chalcopyrite zinc germanium arsenide in I$\bar{4}$2d by HSE06 → magnetic moment 0.00 μB per atom
ordered AgTe$_{0.5}$S$_{1.5}$ in Cc by r2SCAN+rVV10 → static dielectric constant 13.8
tetradymite-type Sb$_{2}$Te$_{2}$S in R$\bar{3}$m by r²SCAN → formation energy -0.18 eV per atom
MS2-LiB in P63/mmc by r2SCAN+rVV10 → density 1.33 g/cm³, energy above competing phases 45 meV/atom, cohesive energy 4.15 eV/atom, states at Fermi level 0.14 per eV per atom
CsTe$_{2}$O$_{6}$ in R$\bar{3}$m by r²SCAN → density 5.66 g/cm³, energy above competing phases -98 meV/atom, cohesive energy 3.76 eV/atom
ThYTe$_{4}$I in Pmm2 by r2SCAN+rVV10 → formation energy -1.33 eV per atom
Y$_{2}$WO$_{6}$ (yttrium oxytungstate) in P2/c by HSE06 → calculated least direct gap 4.89 eV
ZrTa5C3 in P31m by r²SCAN → magnetic moment 0.00 μB per atom
ThYC$_{2}$N in Cm by r²SCAN → density 7.77 g/cm³, energy above competing phases 114 meV/atom, cohesive energy 6.92 eV/atom, states at Fermi level 0.24 per eV per atom
K2NiF4-type strontium orthotitanate by r²SCAN (remark: or more) → electron mass in the heaviest direction 50 mₑ
BiPO$_{4}$ (bismuth phosphate) in I$\bar{4}$2m by r²SCAN → density 6.56 g/cm³, energy above competing phases 33 meV/atom, cohesive energy 4.89 eV/atom; vs expt.: BiPO4 (P21/m): density = 6.323 g/cm³
Zn$_{2}$AuTc in P4/mmm by r²SCAN (remark: the magnetic order is undecided) → magnetic moment 0.00 μB per atom